Calculated properties

1. tetragonal Ag$_2$ScInS$_4$ (#82): WC transverse speed of sound in a polycrystal 1.449 km/s, elastic Debye temperature 170.8 K
2. monoclinic CdN$_6$ (#5): DD-r²SCANH calculated band gap 4.82 eV